First-principles data

A neutral As-site vacancy (site 6 of 7) in As7Ga6In (space group R3m) (simulation box of 42 atoms) was studied in HSE06, where its computed largest gap near EF equals 0.260 eV and its computed energy separation between the highest filled and lowest empty states equals 0.000 eV.
The (001) surface of LaBi2Sb2 (space group Cmcm) (9.5 Å film) was studied in PBEsol, where its computed E_gap equals 0.0 eV.
Within MACE-MPA-0 (machine-learned potential), AgCo4MnTe5Se3 (space group Cm) is found to have a volume per atom of 21 Å3/atom.
Within rev-vdW-DF2, a substitutional Cd impurity at the Ti site in L12 Pt3Ti (space group Pm-3m) (1-in-8 replacement) (remark: doubtful) is found to have a N(E) within ~0.4 eV of EF of 0.463 states/eV per atom.
an O6Ta2V(010) slab (space group C2/m) (5.6 Å thin film) was studied in r²SCAN+rVV10, where its ionization potential equals 2.8 eV.
The (100) surface of Mg2CdZn2Te5 (space group I-4m2) (4.4 Å film) was studied in AM05, where its computed E_gap equals 2.5 eV.
an InNi2Y(10-10) slab (space group P6_3/mmc) (11.3 Å thin film) was studied in HSE12s, where its vacuum work function equals 3.4 eV.
Within PET-MAD-S 1.6 (machine-learned potential), BW3 (space group Cmcm) is found to have a formation energy from the elements of -0.1 eV atom⁻¹.